First-principles data

Task: estimate the HSE result for the complex formed by a Zr dopant on a Hf site and a Ta dopant on a Hf site in orthorhombic hafnium oxide HfO<sub>2</sub> (space group Pca2<sub>1</sub>) (charge 0, spin 1/2, about C1 symmetry, nucleus: Hf with 7 O at 2.04 to 2.26 Å, 3.38 Å from the atom with the most spin) (remark: the electron may be partly the host's own).
Answer: integrated spin magnetization in the atom's Voronoi volume 0.006 electrons and d contribution to the site's PAW-sphere spin magnetisation 0.005 electrons